Computed values

Compound  Theory  Largest spin moment on one atom [μB]
6H-BaFeO$_{3}$  sX-LDA  4.539